* W(110) (clean surface), ordered monolayer of the carboxylic acid C7H5F9O2 (R-COOH → RCOO* + ½ H2, R = 1H,1H,2H,2H-perfluorohexyl), 2.36 molecules per nm², 1 per cell: BEEF-vdW on rev-vdW-DF2 geometries (remark: this kind of calculation missed its lab check; such changes were mostly too negative; a carboxylate has bent over, and binds through its carbon too) Φ_coated − Φ_uncoated 0.35 eV